BaZrO3 (perovskite), I4/mcm phase, (001) film, biaxial strain of -1% | PBEsol (remark: not checked against measurements) | lowest Γ-point optical phonon frequency (20-atom cell, no LO-TO splitting): 62 1/cm | frequency of the highest zone-center optical mode (20 atoms per cell, no LO/TO splitting): 796 1/cm
Cl atom elimination from MnCl(CO)5 upon gas-phase electron capture to leave the Mn(CO)5⁻ anion | PBE0-D3(BJ)//ωB97X-D3(BJ) (remark: not checked against measurements; the double hybrid and the other functionals disagree) | thermochemical reaction threshold ΔE(0 K): 0.55 eV
a 4-atom Ru cluster on α-cristobalite SiO2(101) with 4.9 NH2 per nm², unreacted with the surface | r2SCAN+rVV10 (remark: this method missed its lab check; may include a change of the surface itself; the surface is metastable, as it has a lower form; the flat form isn't level) | energy of the heaped or upright form less the flat-lying form: 0.06 eV
MoCp(CO)2 adsorbed on Mo(321) | r2SCAN+rVV10//rev-vdW-DF2 (remark: the same calculation in rev-vdW-DF2 missed its lab check) | ΔE_form (ref. Mo(s), CH4(g), H2O(g), H2(g)): 5.40 eV